Crystal & System & Functional & Remark & Result \\
\hline
cubic SrTiO3 (Pm-3m) with Cl on 2.08% of the O sites (1.0×10²¹ cm⁻³) & periodic array of neutral dopants, at the undoped r2SCAN lattice, no spin-orbit coupling & LAK on r²SCAN geometries & not checked against measurements; forms that distort the whole host were lower & band velocity relative to the undoped band's (corrected for the array's band folding, at the Fermi surface) 0.99; spectral weight kept by the unfolded band (at the Fermi surface) 95 %; share of the band on Cl (at the Fermi surface) 0.1 %; share of the band on the replaced atom before doping (at the Fermi surface) 0.0 % \\
heavily Y-doped In$_2$O$_3$ (Ia-3) with 1.56% substitution on the In sublattice (4.8×10²⁰ cm⁻³) & periodic array of neutral dopants, site beside 6 O, at the undoped r2SCAN lattice, site symmetry 2, no spin-orbit coupling & TASK on r²SCAN geometries & not checked against measurements; another form is close in energy, and other methods may prefer it & band velocity relative to the undoped band's (corrected for the array's band folding, conduction band, at the level that one electron per dopant would reach) 0.99; spectral weight kept by the unfolded band (conduction band, at the level that one electron per dopant would reach) 98 %; share of the band on Y (conduction band, at the level that one electron per dopant would reach) 0.2 %; share of the band on the replaced atom before doping (conduction band, at the level that one electron per dopant would reach) 0.9 % \\
diamond-structure Si (Fd-3m) in which O replaces 0.781% of the atoms (N_O = 3.9×10²⁰ cm⁻³) & periodic array of neutral dopants, at the undoped r2SCAN lattice, site symmetry mm2, no spin-orbit coupling & LAK on r²SCAN geometries & not checked against measurements & band velocity relative to the undoped band's (corrected for the array's band folding, conduction band, at the level that one electron per dopant would reach) 0.97; spectral weight kept by the unfolded band (conduction band, at the level that one electron per dopant would reach) 92 %; share of the band on O (conduction band, at the level that one electron per dopant would reach) 0.5 %; share of the band on the replaced atom before doping (conduction band, at the level that one electron per dopant would reach) 0.8 % \\
sulfur-doped c-BN (F-43m) (S on 3.12% of N sites, 2.7×10²¹ S atoms per cm³) & periodic array of neutral dopants, at the undoped r2SCAN lattice, no spin-orbit coupling & TASK on r²SCAN geometries & not checked against measurements & band velocity relative to the undoped band's (corrected for the array's band folding, at the Fermi surface) 0.96; spectral weight kept by the unfolded band (at the Fermi surface) 95 %; share of the band on S (at the Fermi surface) 8.9 %; share of the band on the replaced atom before doping (at the Fermi surface) 1.2 % \\
Si$_3$Ge in the P-4m2 structure with 1.04% substitution of Si by Sn (3.8×10²⁰ cm⁻³) & ordered alloy, periodic array of neutral dopants, site beside 2 Si and 2 Ge, at the undoped r2SCAN lattice, site symmetry mm2, no spin-orbit coupling & HSE06 on r²SCAN geometries & not checked against measurements; another form is close in energy, and other methods may prefer it & band velocity relative to the undoped band's (corrected for the array's band folding, conduction band, at the level that one electron per dopant would reach) 1; spectral weight kept by the unfolded band (conduction band, at the level that one electron per dopant would reach) 99 %; share of the band on Sn (conduction band, at the level that one electron per dopant would reach) 0.8 %; share of the band on the replaced atom before doping (conduction band, at the level that one electron per dopant would reach) 0.7 % \\
cubic BN (F-43m) with Ge on 3.12% of the B sites (2.7×10²¹ cm⁻³) & periodic array of neutral dopants, at the undoped r2SCAN lattice, no spin-orbit coupling & TASK on r²SCAN geometries & not checked against measurements & band velocity relative to the undoped band's (corrected for the array's band folding, at the Fermi surface) 0.99; spectral weight kept by the unfolded band (at the Fermi surface) 96 %; share of the band on Ge (at the Fermi surface) 9.9 %; share of the band on the replaced atom before doping (at the Fermi surface) 1.9 % \\
InGaZnO4 (R3m) with V on 11.1% of the Ga sites (1.4×10²¹ cm⁻³) & crystal with Ga and Zn in separate layers, periodic array of neutral dopants, at the undoped r2SCAN lattice, site symmetry m, no spin-orbit coupling & TASK on r²SCAN geometries & not checked against measurements; another form is close in energy, and other methods may prefer it & band velocity relative to the undoped band's (corrected for the array's band folding, conduction band, at the level that one electron per dopant would reach) 0.95; spectral weight kept by the unfolded band (conduction band, at the level that one electron per dopant would reach) 92 %; share of the band on V (conduction band, at the level that one electron per dopant would reach) 4.5 %; share of the band on the replaced atom before doping (conduction band, at the level that one electron per dopant would reach) 2.1 % \\
Zn2SnO4 (P4122) with Ge on 25% of the Sn sites (3.1×10²¹ cm⁻³) & periodic array of neutral dopants, at the undoped r2SCAN lattice, no spin-orbit coupling & r2SCAN meta-GGA & not checked against measurements & band velocity relative to the undoped band's (corrected for the array's band folding, conduction band, at the level that one electron per dopant would reach) 1; spectral weight kept by the unfolded band (conduction band, at the level that one electron per dopant would reach) 98 %; share of the band on Ge (conduction band, at the level that one electron per dopant would reach) 4.9 %; share of the band on the replaced atom before doping (conduction band, at the level that one electron per dopant would reach) 5.5 % \\
Al:CdS in the wurtzite (P6₃mc) structure at [Al] = 5.5×10²⁰ cm⁻³, i.e. 2.78% of the Cd sites & periodic array of neutral dopants, at the undoped r2SCAN+rVV10 lattice, no spin-orbit coupling & TASK on r²SCAN geometries & not checked against measurements & band velocity relative to the undoped band's (corrected for the array's band folding, at the Fermi surface) 0.99; spectral weight kept by the unfolded band (at the Fermi surface) 98 %; share of the band on Al (at the Fermi surface) 0.7 %; share of the band on the replaced atom before doping (at the Fermi surface) 1.5 % \\
Zn$_2$SnO$_4$ (P$_{4122}$) with 6.25% of the Zn sites occupied by Ta (1.5×10²¹ cm⁻³) & periodic array of neutral dopants, site beside 6 O, at the undoped r2SCAN lattice, site symmetry 1, no spin-orbit coupling & TASK on r²SCAN geometries & not checked against measurements; its carriers are neither clearly free nor bound & band velocity relative to the undoped band's (corrected for the array's band folding, conduction band, at the level that one electron per dopant would reach) 0.94; spectral weight kept by the unfolded band (conduction band, at the level that one electron per dopant would reach) 80 %; share of the band on Ta (conduction band, at the level that one electron per dopant would reach) 3.1 %; share of the band on the replaced atom before doping (conduction band, at the level that one electron per dopant would reach) 0.9 % \\
germanium-doped GaSb (F-43m) with a dopant concentration of 5.5×10²⁰ atoms/cm³ (3.12% of the antimony replaced) & periodic array of neutral dopants, at the undoped r2SCAN+rVV10 lattice, no spin-orbit coupling & TASK on r²SCAN geometries & not checked against measurements & band velocity relative to the undoped band's (corrected for the array's band folding, at the Fermi surface) 1; spectral weight kept by the unfolded band (at the Fermi surface) 99 %; share of the band on Ge (at the Fermi surface) 2.4 %; share of the band on the replaced atom before doping (at the Fermi surface) 2.4 % \\
As-substituted ZnSe (F-43m, Se-site dopant fraction 6.25%, dopant concentration 1.4×10²¹ cm⁻³) & periodic array of neutral dopants, at the undoped r2SCAN lattice, no spin-orbit coupling & LAK on r²SCAN geometries & not checked against measurements; the mass is rough, as the band is strongly mixed & band velocity relative to the undoped band's (corrected for the array's band folding, at the Fermi surface) 1.01 \\
Zn$_2$SnO$_4$ (P$_{4122}$) with 6.25% of the Zn sites occupied by Ce (1.5×10²¹ cm⁻³) & periodic array of neutral dopants, site beside 4 O, at the undoped r2SCAN lattice, site symmetry 2, no spin-orbit coupling & r2SCAN meta-GGA & not checked against measurements & band velocity relative to the undoped band's (corrected for the array's band folding, at the Fermi surface) 0.97; spectral weight kept by the unfolded band (at the Fermi surface) 90 %; share of the band on Ce (at the Fermi surface) 3.3 %; share of the band on the replaced atom before doping (at the Fermi surface) 1.9 % \\
Cd-substituted 4H-SiC (P63mc, dopant concentration 7.6×10²⁰ cm⁻³, 1.56% of C positions) & periodic array of neutral dopants, site beside 4 Si (hexagonal), at the undoped r2SCAN lattice, site symmetry 3m, no spin-orbit coupling & r2SCAN meta-GGA & not checked against measurements & band velocity relative to the undoped band's (corrected for the array's band folding, valence band, at the level that one hole per dopant would reach) 0.92; spectral weight kept by the unfolded band (valence band, at the level that one hole per dopant would reach) 85 %; share of the band on Cd (valence band, at the level that one hole per dopant would reach) 0.3 %; share of the band on the replaced atom before doping (valence band, at the level that one hole per dopant would reach) 1.2 % \\
GaSb (F-43m) with C on 1.56% of the Ga sites (2.7×10²⁰ cm⁻³) & periodic array of neutral dopants, at the undoped r2SCAN+rVV10 lattice, no spin-orbit coupling & LAK on r²SCAN geometries & not checked against measurements & band velocity relative to the undoped band's (corrected for the array's band folding, conduction band, at the level that one electron per dopant would reach) 0.85; spectral weight kept by the unfolded band (conduction band, at the level that one electron per dopant would reach) 85 %; share of the band on C (conduction band, at the level that one electron per dopant would reach) 2.1 %; share of the band on the replaced atom before doping (conduction band, at the level that one electron per dopant would reach) 0.8 % \\
2H-WSe2 (P63/mmc) with Re on 3.12% of the W sites (5.0×10²⁰ cm⁻³) & bulk layered crystal, periodic array of neutral dopants, at the undoped r2SCAN+rVV10 lattice, site symmetry mm2, no spin-orbit coupling & LAK on r²SCAN+rVV10 geometries & not checked against measurements; another form is close in energy, and other methods may prefer it & band velocity relative to the undoped band's (corrected for the array's band folding, conduction band, at the level that one electron per dopant would reach) 0.94; spectral weight kept by the unfolded band (conduction band, at the level that one electron per dopant would reach) 84 %; share of the band on Re (conduction band, at the level that one electron per dopant would reach) 7.6 %; share of the band on the replaced atom before doping (conduction band, at the level that one electron per dopant would reach) 2.4 % \\
β-Ga$_2$O$_3$ (C2/m) with 8.33% Bi occupancy of the Ga sublattice (N_Bi = 3.2×10²¹ cm⁻³) & periodic array of neutral dopants, site beside 6 O, at the undoped r2SCAN lattice, no spin-orbit coupling & LAK on r²SCAN geometries & not checked against measurements & band velocity relative to the undoped band's (corrected for the array's band folding, conduction band, at the level that one electron per dopant would reach) 0.86; spectral weight kept by the unfolded band (conduction band, at the level that one electron per dopant would reach) 68 %; share of the band on Bi (conduction band, at the level that one electron per dopant would reach) 7.8 %; share of the band on the replaced atom before doping (conduction band, at the level that one electron per dopant would reach) 4.0 % \\
Br:CdSe in the wurtzite (P6₃mc) structure at [Br] = 2.4×10²⁰ cm⁻³, i.e. 1.39% of the Se sites & periodic array of neutral dopants, at the undoped r2SCAN+rVV10 lattice, no spin-orbit coupling & TASK on r²SCAN geometries & not checked against measurements & band velocity relative to the undoped band's (corrected for the array's band folding, at the Fermi surface) 0.99; spectral weight kept by the unfolded band (at the Fermi surface) 99 %; share of the band on Br (at the Fermi surface) 0.5 %; share of the band on the replaced atom before doping (at the Fermi surface) 0.6 % \\
2H-MoSe$_2$ (P63/mmc) doped on the Se site to S/(S + Se) = 6.25% (2.0×10²¹ cm⁻³) & bulk layered crystal, periodic array of neutral dopants, at the undoped r2SCAN+rVV10 lattice, no spin-orbit coupling & LAK on r²SCAN+rVV10 geometries & not checked against measurements & band velocity relative to the undoped band's (corrected for the array's band folding, conduction band, at the level that one electron per dopant would reach) 0.99; spectral weight kept by the unfolded band (conduction band, at the level that one electron per dopant would reach) 98 %; share of the band on S (conduction band, at the level that one electron per dopant would reach) 1.3 %; share of the band on the replaced atom before doping (conduction band, at the level that one electron per dopant would reach) 1.0 % \\
silicon-doped InSb (F-43m) with a dopant concentration of 2.3×10²⁰ atoms/cm³ (1.56% of the antimony replaced) & periodic array of neutral dopants, at the undoped r2SCAN+rVV10 lattice, no spin-orbit coupling & r2SCAN meta-GGA & not checked against measurements & band velocity relative to the undoped band's (corrected for the array's band folding, at the Fermi surface) 0.99; spectral weight kept by the unfolded band (at the Fermi surface) 99 %; share of the band on Si (at the Fermi surface) 0.9 %; share of the band on the replaced atom before doping (at the Fermi surface) 1.2 % \\
Cl:CdSe in the wurtzite (P6₃mc) structure at [Cl] = 2.4×10²⁰ cm⁻³, i.e. 1.39% of the Se sites & periodic array of neutral dopants, at the undoped r2SCAN+rVV10 lattice, no spin-orbit coupling & r2SCAN meta-GGA & not checked against measurements & band velocity relative to the undoped band's (corrected for the array's band folding, at the Fermi surface) 0.99; spectral weight kept by the unfolded band (at the Fermi surface) 98 %; share of the band on Cl (at the Fermi surface) 0.7 %; share of the band on the replaced atom before doping (at the Fermi surface) 0.7 % \\
3C-SiC (F-43m) at a substitutional S doping level of 7.6×10²⁰/cm³ (1.56% of Si sites) & periodic array of neutral dopants, at the undoped r2SCAN lattice, site symmetry -43m, no spin-orbit coupling & r2SCAN meta-GGA & not checked against measurements; another form is close in energy, and other methods may prefer it & band velocity relative to the undoped band's (corrected for the array's band folding, at the Fermi surface) 0.94; spectral weight kept by the unfolded band (at the Fermi surface) 84 %; share of the band on S (at the Fermi surface) 11 %; share of the band on the replaced atom before doping (at the Fermi surface) 1.1 % \\
carbon-doped BP (F-43m) with a dopant concentration of 6.7×10²⁰ atoms/cm³ (1.56% of the phosphorus replaced) & periodic array of neutral dopants, at the undoped r2SCAN lattice, no spin-orbit coupling & r2SCAN meta-GGA & not checked against measurements & band velocity relative to the undoped band's (corrected for the array's band folding, at the Fermi surface) 0.99; spectral weight kept by the unfolded band (at the Fermi surface) 98 %; share of the band on C (at the Fermi surface) 1.5 %; share of the band on the replaced atom before doping (at the Fermi surface) 0.9 % \\
Zn2SnO4 (P4122) with Ce on 25% of the Sn sites (3.1×10²¹ cm⁻³) & periodic array of neutral dopants, at the undoped r2SCAN lattice, no spin-orbit coupling & HSE06 on r²SCAN geometries & not checked against measurements & band velocity relative to the undoped band's (corrected for the array's band folding, conduction band, at the level that one electron per dopant would reach) 1.04; spectral weight kept by the unfolded band (conduction band, at the level that one electron per dopant would reach) 78 %; share of the band on Ce (conduction band, at the level that one electron per dopant would reach) 4.4 %; share of the band on the replaced atom before doping (conduction band, at the level that one electron per dopant would reach) 6.1 % \\
S-substituted 2H-WSe$_2$ (P63/mmc, 2.08% of Se replaced, N_S = 6.7×10²⁰ cm⁻³) & bulk layered crystal, periodic array of neutral dopants, at the undoped r2SCAN+rVV10 lattice, no spin-orbit coupling & LAK on r²SCAN+rVV10 geometries & not checked against measurements & band velocity relative to the undoped band's (corrected for the array's band folding, conduction band, at the level that one electron per dopant would reach) 0.99; spectral weight kept by the unfolded band (conduction band, at the level that one electron per dopant would reach) 100 %; share of the band on S (conduction band, at the level that one electron per dopant would reach) 0.4 %; share of the band on the replaced atom before doping (conduction band, at the level that one electron per dopant would reach) 0.5 % \\
Si$_3$Ge in the P-4m2 structure with 1.04% substitution of Si by As (3.8×10²⁰ cm⁻³) & ordered alloy, periodic array of neutral dopants, site beside 2 Si and 2 Ge, at the undoped r2SCAN lattice, site symmetry mm2, no spin-orbit coupling & TASK on r²SCAN geometries & not checked against measurements; another form is close in energy, and other methods may prefer it & band velocity relative to the undoped band's (corrected for the array's band folding, at the Fermi surface) 0.98; spectral weight kept by the unfolded band (at the Fermi surface) 95 %; share of the band on As (at the Fermi surface) 2.7 %; share of the band on the replaced atom before doping (at the Fermi surface) 0.7 % \\
Ce-doped InGaZnO$_4$ (R3m, 11.1% of In sites substituted, 1.4×10²¹ cm⁻³) & crystal with Ga and Zn in separate layers, periodic array of neutral dopants, at the undoped r2SCAN lattice, no spin-orbit coupling & HSE06 on r²SCAN geometries & not checked against measurements & band velocity relative to the undoped band's (corrected for the array's band folding, conduction band, at the level that one electron per dopant would reach) 1; spectral weight kept by the unfolded band (conduction band, at the level that one electron per dopant would reach) 95 %; share of the band on Ce (conduction band, at the level that one electron per dopant would reach) 0.5 %; share of the band on the replaced atom before doping (conduction band, at the level that one electron per dopant would reach) 2.9 % \\
scandium-doped InAs (F-43m) with a dopant concentration of 2.8×10²⁰ atoms/cm³ (1.56% of the indium replaced) & periodic array of neutral dopants, at the undoped r2SCAN+rVV10 lattice, no spin-orbit coupling & TASK on r²SCAN geometries & not checked against measurements & band velocity relative to the undoped band's (corrected for the array's band folding, conduction band, at the level that one electron per dopant would reach) 0.95; spectral weight kept by the unfolded band (conduction band, at the level that one electron per dopant would reach) 95 %; share of the band on Sc (conduction band, at the level that one electron per dopant would reach) 1.6 %; share of the band on the replaced atom before doping (conduction band, at the level that one electron per dopant would reach) 0.9 % \\
2H-WS2 (P63/mmc) with Ge on 2.08% of the S sites (7.7×10²⁰ cm⁻³) & bulk layered crystal, periodic array of neutral dopants, at the undoped r2SCAN+rVV10 lattice, site symmetry 3m, no spin-orbit coupling & LAK on r²SCAN+rVV10 geometries & not checked against measurements; another form is close in energy, and other methods may prefer it & band velocity relative to the undoped band's (corrected for the array's band folding, valence band, at the level that one hole per dopant would reach) 0.90; spectral weight kept by the unfolded band (valence band, at the level that one hole per dopant would reach) 79 %; share of the band on Ge (valence band, at the level that one hole per dopant would reach) 7.5 %; share of the band on the replaced atom before doping (valence band, at the level that one hole per dopant would reach) 0.7 % \\
Si$_3$Ge in the P-4m2 structure with 0.521% substitution of Si by Bi (1.9×10²⁰ cm⁻³) & ordered alloy, periodic array of neutral dopants, site beside 2 Si and 2 Ge, at the undoped r2SCAN lattice, site symmetry mm2, no spin-orbit coupling & TASK on r²SCAN geometries & not checked against measurements; another form is close in energy, and other methods may prefer it & band velocity relative to the undoped band's (corrected for the array's band folding, at the Fermi surface) 0.94; spectral weight kept by the unfolded band (at the Fermi surface) 90 %; share of the band on Bi (at the Fermi surface) 3.0 %; share of the band on the replaced atom before doping (at the Fermi surface) 0.4 % \\
InAlP$_2$ (P-4m2) with 3.12% of the P sites occupied by S (6.8×10²⁰ cm⁻³) & ordered alloy, periodic array of neutral dopants, at the undoped r2SCAN lattice, no spin-orbit coupling & LAK on r²SCAN geometries & not checked against measurements & band velocity relative to the undoped band's (corrected for the array's band folding, at the Fermi surface) 0.98; spectral weight kept by the unfolded band (at the Fermi surface) 82 %; share of the band on S (at the Fermi surface) 4.3 %; share of the band on the replaced atom before doping (at the Fermi surface) 1.2 % \\
diamond-structure Si (Fd-3m) in which S replaces 0.781% of the atoms (N_S = 3.9×10²⁰ cm⁻³) & periodic array of neutral dopants, at the undoped r2SCAN lattice, no spin-orbit coupling & HSE06 on r²SCAN geometries & not checked against measurements; its carriers are neither clearly free nor bound & band velocity relative to the undoped band's (corrected for the array's band folding, conduction band, at the level that one electron per dopant would reach) 0.95; spectral weight kept by the unfolded band (conduction band, at the level that one electron per dopant would reach) 69 %; share of the band on S (conduction band, at the level that one electron per dopant would reach) 3.3 %; share of the band on the replaced atom before doping (conduction band, at the level that one electron per dopant would reach) 0.8 % \\